- KTl2ScF6 (space group Fm-3m, no. 225): r²SCAN formation energy from the elements -3.08 eV/atom
- TiRu5Si4 (space group P4/mmm, no. 123): r²SCAN formation energy from the elements -0.70 eV/atom
- rock-salt MgS (space group Fm-3m, no. 225): r2SCAN+rVV10 formation energy from the elements -1.70 eV/atom; vs experiment: formation enthalpy -346 kJ/mol (298.15 K)
- K4Ni3O6 (space group P1, no. 1): r2SCAN+U formation energy from the elements -1.31 eV/atom